Computed values

Calculations on perfect 60° dislocation with an interstitial S at its core, in silicon (space group Fd-3m) (Burgers vector 1/2⟨110⟩, line along ⟨110⟩, glide plane (111), core structure: glide set, with a 5/7 ring and its core atoms paired along the line, one defect per 15.4 Å of line) with HSE06 on r2SCAN geometries (remark: the same calculation in r2SCAN missed its lab check) yield a binding energy to the dislocation in charge state 0 (positive = attractive) of 2.67 eV.